compound & method & remark & result \\
\hline
non-crystalline Si–Ta–Y–O–N (27.2 at.% Si, 7 at.% Ta, 2.6 at.% Y, 38.6 at.% O and 24.7 at.% N) & a learned potential & - & ρ$_{mass}$ 3.993 g/cm³; atom density 74.723 atoms/nm³; average cation coordination number 4.360 \\
amorphous Fe76P15B9 & r2SCAN meta-GGA & a learned potential made the glass & mass density ρ$_m$ 7.100 g/cm³; ⟨CN⟩ 11.995; average bond length 2.511 Å; formation energy per atom (E$_{form}$) -0.085 eV per atom \\